Calculated properties

Compound & Symmetry & System & Theory & γ_surf [J/m2] \\
\hline
SrRhF6 (01-1) & P-1, no. 2 & outermost layer F, subsurface F and F & r²SCAN & 0.25 \\